Within r2SCAN+D3(BJ)-ATM, Hf2NbSn4Ta3Zr2 in C2, No. 5 (remark: doubtful: the cell and its end members may not have kept one structure) is found to have a mixing energy relative to HfZrNb2Sn2 and HfZrTa2Sn2 in the I4mm structure of 0.272 meV/atom.